amorphous SiO2 with 4.1 OH groups/nm², adsorbed product of the step O-H* + O-TaCl4* → (O)2TaCl3* + HCl (earlier: TaCl5 binds at O-H and loses Cl as HCl), coverage = 0.69/nm2 by r2SCAN on r2SCAN+rVV10 geometries (remark: one small patch, and a learned potential made the glass; the surface is metastable, as it has a lower form; the product may have lower forms) -> adsorption-induced vacuum level shift ΔE_vac (relative to the surface without adsorbate) 0.08 eV